Computed values

Formula	Space group	Case	measured	Method	Remark	Result
rhombohedral Ce3Y5O13	R-3, no. 148	-	-	r2SCAN	-	elastic shear modulus 65 GPa; elastic modulus 170 GPa
Fe5As4	I4/m	-	-	OFR2	-	cell volume per atom 14.2 Å³ per atom
orthorhombic KCl	Cmcm, no. 63	-	KCl (Fm-3m): formation enthalpy -437 kJ/mol (298 K)	HSE06+D3	-	ΔEf -2.21 eV atom⁻¹
orthorhombic YPt3Cu6Au3	Imm2, no. 44	(013) facet	-	r2SCAN	-	surface energy per unit area 1.48 J/m^2
orthorhombic Ba2CeO4	Pbam, no. 55	-	-	r2SCAN	-	elastic shear modulus 38 GPa; elastic modulus 101 GPa
orthorhombic Fe3CoCu2	Pmma, no. 51	-	-	r2SCAN	-	ρ 8.46 g/cm^3; signed distance to the hull of all other phases (positive above) 64 meV atom⁻¹; cohesive energy (E_coh) 4.44 eV atom⁻¹; D(EF) 0.44 per eV per atom
monoclinic Cs6BSb3	P2_1/m, no. 11	-	-	r2SCAN+rVV10	-	cell volume per atom 40.3 Å³ per atom
orthorhombic MgGa3GeN5	Cmc2_1, no. 36	-	-	DD-RSH-CAM with spin-orbit coupling	-	calculated energy by which the lowest direct gap exceeds the band gap with the DD-RSH-CAM functional 0.00 eV
rhombohedral Cd2RuCl6	R-3, no. 148	-	-	r2SCAN+rVV10	-	ρ 4.35 g/cm^3; signed distance to the hull of all other phases (positive above) 29 meV atom⁻¹; cohesive energy (E_coh) 3.06 eV atom⁻¹
Al2CS	Pm	-	-	r2SCAN	-	total magnetic moment per atom 0.00 μB/atom
rhombohedral Mg9Zn3GeSe13	R3, no. 146	(11-20) facet	-	r2SCAN	-	surface energy per unit area 0.50 J/m^2
rhombohedral Zr13Nb6C18O2	R-3m, no. 166	(0001) facet	-	r2SCAN	-	surface energy per unit area 0.15 J/m^2
YI	P-6m2	face: (0 0 1)	-	r2SCAN	with most of the surface rearranged	average surface energy γ_avg of the Wulff particle 0.49 J/m^2; fraction of the Wulff shape covered by the predominant {hkl} family 57 %; equilibrium crystal shape (ECS) flatness 1.3; equilibrium crystal shape (ECS) elongation 1; particle sphericity from the Wulff construction 0.93; formation energy ΔEf for a 5 nm crystallite -0.825 eV atom⁻¹
tetragonal CaGeN2	I-42d, no. 122	-	-	r2SCAN	-	ρ 4.45 g/cm^3; signed distance to the hull of all other phases (positive above) 7 meV atom⁻¹; cohesive energy (E_coh) 4.68 eV atom⁻¹
trigonal LiYTe2	P-3m1, no. 164	(10-13) facet	-	r2SCAN	-	surface energy per unit area 0.38 J/m^2
monoclinic Cu6Sn2SiS9	C2, no. 5	-	-	r2SCAN+rVV10	-	total magnetic moment per atom 0.00 μB/atom